{"formula": "rock-salt titanium carbide", "experiment": "Poisson's ratio 0.191, longitudinal speed of sound 10.12 km/s (ceramic, ultrasonic pulse-echo), transverse speed of sound 6.1 km/s (ceramic, 96% dense, pulse-echo ultrasonic), Debye temperature 940 K (from elastic constants, per gram-atom of alloy)", "xc": "PBE", "ν (Hill average)": 0.211, "longitudinal acoustic velocity (polycrystalline average) [km s⁻¹]": 10.13, "S-wave velocity of the polycrystalline material [km s⁻¹]": 6.128, "θD from the mean sound velocity [K]": 931.9}